DFT results

We ran DFT-PBE on iron (Fe) [I4/mmm, tetragonal] ((100) plane strained biaxially by -3%) and found that its near-Fermi-level density of states (DOS, window half-width ≈ 0.4 eV) is 1.302 states/eV per atom, its largest on-site spin moment is 1.336 μB and its average in-plane normal stress (+ tensile, − compressive) is -16.48 GPa. Experiment gives unstrained Fe (fcc, Fm-3m) an ordered moment of 0.7 μB (for Fe, metastable fcc phase).
When Mn$_3$PtO [P-4m2, tetragonal] (with the lattice vectors of Mn$_3$PtN) is calculated with DFT-r2SCAN, the near-Fermi-level density of states (DOS, window half-width ≈ 0.4 eV) is 0.465 states/eV per atom and the largest on-site spin moment is 3.855 μB.
When Au$_{10}$InBi [C2, monoclinic] ((100) plane strained biaxially by -1%) is calculated with DFT-PBE, the near-Fermi-level density of states (DOS, window half-width ≈ 0.4 eV) is 0.290 states/eV per atom, the strain energy E$_s$ is 1.749 meV atom⁻¹ and the average in-plane normal stress (+ tensile, − compressive) is -1.548 GPa.
We ran LAK on Ta$_3$Nb$_5$N$_8$ [P3m1, trigonal] and found that its near-Fermi-level density of states (DOS, window half-width ≈ 0.4 eV) is 0.061 states/eV per atom.
We ran DFT-PBEsol on Cr3SnO8 [C2/m] and found that its near-Fermi-level density of states (DOS, window half-width ≈ 0.4 eV) is 0.312 states/eV per atom, its spin polarization P close to the Fermi level is 98.75 % and its largest on-site spin moment is 2.040 μB.
We ran DFT-PBE on TaWMo2Si8 [I-4m2] and found that its near-Fermi-level density of states (DOS, window half-width ≈ 0.4 eV) is 0.245 states/eV per atom.
We ran rev-vdW-DF2 on WTiMo2Te8 [Pmm2, No. 25] (+0.75% [100] uniaxial strain) and found that its near-Fermi-level density of states (DOS, window half-width ≈ 0.4 eV) is 0.440 states/eV per atom, its strain energy E$_s$ is 0.400 meV atom⁻¹ and its uniaxial stress (tension positive) is 0.750 GPa.
When W$_2$NbCrN$_4$ [P3m1, trigonal] ((0001) plane strained biaxially by +2%) is calculated with DFT-r2SCAN, the near-Fermi-level density of states (DOS, window half-width ≈ 0.4 eV) is 0.501 states/eV per atom and the average in-plane normal stress (+ tensile, − compressive) is 13.57 GPa.
We ran GFN1-xTB (tight binding) on W$_2$MoReS$_8$ [Imm2, orthorhombic] (-3.6% strain applied along the [100] axis) (remark: doubtful: it relaxed to a cell whose proportions differ from the given one's by over 8%) and found that its near-Fermi-level density of states (DOS, window half-width ≈ 0.4 eV) is 0.233 states/eV per atom, its strain energy E$_s$ is 9.505 meV atom⁻¹ and its uniaxial stress (tension positive) is -4.545 GPa.
When ZrPtPd$_2$Ge$_2$ [P2/m, monoclinic] is calculated with DFT-PBEsol, the near-Fermi-level density of states (DOS, window half-width ≈ 0.4 eV) is 0.596 states/eV per atom.
When Hf$_2$ZrNbO$_8$ [Pmm2, orthorhombic] ((001) plane strained biaxially by -2%) is calculated with DFT-PBE (remark: doubtful: the average over energy may be far from the value at the Fermi level itself, and can even change the other way), the near-Fermi-level density of states (DOS, window half-width ≈ 0.4 eV) is 0.269 states/eV per atom.
When Nb$_3$W$_3$C$_2$N$_4$ [Cm, monoclinic] ((001) plane strained biaxially by +2.25%) is calculated with DFT-r2SCAN, the near-Fermi-level density of states (DOS, window half-width ≈ 0.4 eV) is 0.160 states/eV per atom and the average in-plane normal stress (+ tensile, − compressive) is 14.91 GPa.
When HfTa$_2$C$_3$ [Cmmm, orthorhombic] is calculated with rSCAN, the near-Fermi-level density of states (DOS, window half-width ≈ 0.4 eV) is 0.262 states/eV per atom.
When an ultrathin sheet of silver(II) fluoride (AgF$_2$) is calculated with DFT-r2SCAN, the near-Fermi-level density of states (DOS, window half-width ≈ 0.4 eV) is 0.599 states/eV per atom.
When TiTaW$_2$Co$_{12}$ [Amm2, orthorhombic] is calculated with DFT (LDA), the near-Fermi-level density of states (DOS, window half-width ≈ 0.4 eV) is 0.974 states/eV per atom.
When TaSi3C4 [P3m1] (+0.8% uniaxial strain along [11-20]) is calculated with DFT-PBEsol, the near-Fermi-level density of states (DOS, window half-width ≈ 0.4 eV) is 0.156 states/eV per atom, the strain energy E$_s$ is 0.728 meV atom⁻¹ and the uniaxial stress (tension positive) is 2.993 GPa.
We ran DFT-PBEsol on TiNb$_4$VN$_6$ [Pmm2, orthorhombic] (pressure: 12 GPa) and found that its near-Fermi-level density of states (DOS, window half-width ≈ 0.4 eV) is 0.504 states/eV per atom.
When WMo2ReS8 [P-6m2] (+3% uniaxial strain along [11-20]) is calculated with rVV10, the near-Fermi-level density of states (DOS, window half-width ≈ 0.4 eV) is 0.270 states/eV per atom.
We ran rev-vdW-DF2 on Ge3Si5C5Sn3 [P3m1] and found that its near-Fermi-level density of states (DOS, window half-width ≈ 0.4 eV) is 0.161 states/eV per atom.
When Y$_5$AsSe$_3$Te$_3$ [P3m1, trigonal] is calculated with PBE+D3(BJ), the near-Fermi-level density of states (DOS, window half-width ≈ 0.4 eV) is 0.585 states/eV per atom.
When Sn$_4$S$_5$Te$_3$ [Cm, monoclinic] is calculated with AM05, the near-Fermi-level density of states (DOS, window half-width ≈ 0.4 eV) is 0.265 states/eV per atom.
We ran DFT-PBE on TiTaNb$_2$Co$_8$ [P3m1, trigonal] and found that its near-Fermi-level density of states (DOS, window half-width ≈ 0.4 eV) is 1.420 states/eV per atom, its spin polarization P close to the Fermi level is -6.89 % and its largest on-site spin moment is 0.569 μB.
When B2 PdMn (biaxially strained by +3% in the (110) plane, cell otherwise fixed) is calculated with DFT-PBE, the near-Fermi-level density of states (DOS, window half-width ≈ 0.4 eV) is 0.586 states/eV per atom and the largest on-site spin moment is 3.901 μB. In the lab, unstrained PdMn (CuAuI type, P4/mmm) shows an ordered moment of 4.4 μB (for Mn, 298 K, neutron diffraction).
We ran DFT-PBE on Pt$_3$Ni$_5$Si$_4$ [P3m1, trigonal] and found that its near-Fermi-level density of states (DOS, window half-width ≈ 0.4 eV) is 0.421 states/eV per atom.
We ran revPBE on Ruddlesden-Popper Sr$_3$Mn$_2$O$_7$ (remark: doubtful) and found that its near-Fermi-level density of states (DOS, window half-width ≈ 0.4 eV) is 0.200 states/eV per atom and its spin polarization P close to the Fermi level is 73.63 %.
We ran DFT-r2SCAN on Ta2Nb3TiC6 [Pm] (-2.4% uniaxial strain along [010]) and found that its near-Fermi-level density of states (DOS, window half-width ≈ 0.4 eV) is 0.322 states/eV per atom, its strain energy E$_s$ is 11.26 meV atom⁻¹ and its uniaxial stress (tension positive) is -13.35 GPa.
We ran DFT-PBE on RuW$_2$NbO$_8$ [Cmmm, orthorhombic] (+4.5% strain applied along the [001] axis) (remark: doubtful) and found that its near-Fermi-level density of states (DOS, window half-width ≈ 0.4 eV) is 0.339 states/eV per atom.
When Mo6SnS8 [R-3] (+1.6% uniaxial strain along [0001]) is calculated with DFT (LDA) (remark: doubtful), the near-Fermi-level density of states (DOS, window half-width ≈ 0.4 eV) is 0.466 states/eV per atom.
When MgHgTe2 [R-3m] is calculated with DFT-PBEsol, the near-Fermi-level density of states (DOS, window half-width ≈ 0.4 eV) is 0.449 states/eV per atom and the relative energy E$_{rel}$ (reference: P4/mmm ordering) is 57.94 meV atom⁻¹.
When nickel oxide (NiO) [P4/nmm, tetragonal] (with the lattice vectors of SnO) is calculated with rev-vdW-DF2, the near-Fermi-level density of states (DOS, window half-width ≈ 0.4 eV) is 0.893 states/eV per atom, the spin polarization P close to the Fermi level is -44.79 % and the largest on-site spin moment is 0.912 μB. Experiment gives unstrained NiO (Fm-3m) an ordered moment of 1.81 μB (single crystal, for Ni, form factor extrapolated to Q = 0, neutron diffraction).
We ran DFT-PBEsol on Zr$_4$Nb$_2$CN$_5$ [Pm, monoclinic] ((100) plane strained biaxially by -1%) and found that its near-Fermi-level density of states (DOS, window half-width ≈ 0.4 eV) is 0.335 states/eV per atom, its strain energy E$_s$ is 3.938 meV atom⁻¹ and its average in-plane normal stress (+ tensile, − compressive) is -5.358 GPa.
We ran PBE+D3(BJ) on Sb10Te3 [R-3m] and found that its near-Fermi-level density of states (DOS, window half-width ≈ 0.4 eV) is 0.206 states/eV per atom.